Computed values

Calculations on a neutral Zr antisite on the Al site in Zr2AlC MAX phase (#194) (periodic cell with 32 atoms) with r2SCAN meta-GGA yield an average outward relaxation of the first-neighbor shell around the defect of 0.019 Å and a maximum host-atom displacement of 0.149 Å.
Calculations on a neutral Si antisite on the Ta site (8-fold site) in hexagonal pentatantalum trisilicide (periodic cell with 32 atoms) with DFT (PBE) yield an average outward relaxation of the first-neighbor shell around the defect of -0.025 Å and a maximum host-atom displacement of 0.139 Å.
Calculations on a neutral P vacancy (site 3 of 3) in As3 Ga2 In4 P3 (#8) (periodic cell with 36 atoms) with r2SCAN meta-GGA yield an average outward relaxation of the first-neighbor shell around the defect of -0.109 Å and a maximum host-atom displacement of 0.802 Å.
With r2SCAN meta-GGA, we obtain for a neutral As-on-P antisite (site 2 of 2) in Ga3P2As (P3m1) (24-atom cell) an average outward relaxation of the first-neighbor shell around the defect of 0.053 Å and a maximum host-atom displacement of 0.063 Å.
With r2SCAN meta-GGA, we obtain for a neutral Se vacancy in S1 Se2 Te1 Zn4 (#121) (periodic cell with 32 atoms) an average outward relaxation of the first-neighbor shell around the defect of -0.072 Å and a maximum host-atom displacement of 0.948 Å.
Calculations on a neutral Se vacancy (next to 3 Pt) in Pt1 Se4 Ti1 (#164) (periodic cell with 24 atoms) with PBE+D3(BJ) yield an average outward relaxation of the first-neighbor shell around the defect of 0.009 Å and a maximum host-atom displacement of 0.046 Å.
Calculations on a neutral As vacancy (site 3 of 4) in As4 In5 P1 (#8) (periodic cell with 30 atoms) with r2SCAN meta-GGA yield an average outward relaxation of the first-neighbor shell around the defect of -0.309 Å and a maximum host-atom displacement of 0.419 Å.
With rev-vdW-DF2, we obtain for a neutral Te vacancy in 2H-molybdenum ditelluride (#194) (biaxial ε∥ = -2% on (0001), 24 atoms/cell) an average outward relaxation of the first-neighbor shell around the defect of -0.097 Å and a maximum host-atom displacement of 0.123 Å.
With r2SCAN meta-GGA, we obtain for a neutral Al vacancy (next to 6 Al and 8 Ru) in Al3 Ru2 (#139) (periodic cell with 45 atoms) an average outward relaxation of the first-neighbor shell around the defect of -0.011 Å and a maximum host-atom displacement of 0.083 Å.
With DFT-LDA, we obtain for a neutral Ti vacancy (next to 2 C and 4 N) in C1 N2 Ti3 (#11) (periodic cell with 24 atoms) an average outward relaxation of the first-neighbor shell around the defect of 0.064 Å and a maximum host-atom displacement of 0.084 Å.
With DFT (PBEsol), we obtain for a neutral In vacancy in Al1 In1 O6 Sn2 (#146) (periodic cell with 40 atoms) an average outward relaxation of the first-neighbor shell around the defect of 0.118 Å and a maximum host-atom displacement of 0.747 Å.
With DFT (PBE), we obtain for a neutral O vacancy (site 2 of 3) in Ga1 O6 Ta1 Ti1 (#102) (periodic cell with 36 atoms) an average outward relaxation of the first-neighbor shell around the defect of -0.131 Å and a maximum host-atom displacement of 0.764 Å.